Simulation summary

| Formula | Symmetry | System | Method | Remark | Result |
|---|---|---|---|---|---|
| Ru5Co3 | No. 156 | - | r²SCAN | doubtful | minimum optical phonon frequency ω_min at the Γ point (imaginary modes negative) 61.72 cm-1 |
| MgPt2Ga(10-10) surface | No. 194 | 11.0 Å film | rev-vdW-DF2 | doubtful: it includes the strain energy of another functional's geometry | E_surf 1.70 J/m² |
| Zr2AlN | R-3m | (11-20) surface, 8.0 Å film | HSE | - | workfunction 3.20 eV |
| TiIr2Ga | I4/mmm | - | SOGGA | - | V/N 14.0 Å^3/atom |
| Sr7Bi3O2 | No. 139 | neutral Bi_Sr (site 3 of 3), 24-atom cell, from the pure elements | HSE | doubtful: it includes the strain energy of another functional's geometry | defect formation enthalpy ΔHf 1.90 eV |
| ZrVSnSe6 | No. 8 | - | r²SCAN | doubtful: it includes the strain energy of another functional's geometry | formation energy per atom -0.88 eV/atom |
| Ba3W2O9 | No. 167 | - | GGA-PBEsol | - | formation energy per atom -2.75 eV/atom |
| RuCoCu2Al6 | No. 156 | neutral V_Cu (next to 8 Al and 3 Ru), 40-atom cell | r2SCAN+SOC | - | electronic DOS in a window of about ±0.4 eV centered on the Fermi energy 0.403 states/eV per atom |